| compound | method | remark | thermochemical reaction threshold ΔE(0 K) [eV] |
|---|---|---|---|
| the gas-phase dissociative ionization e⁻ + GaMe2(OtBu) → GaMe2 + OtBu⁺ (rearranged) + 2 e⁻ | B2GP-PLYP-D3(BJ)//ωB97X-D3(BJ) | not checked against measurements | 10.05 |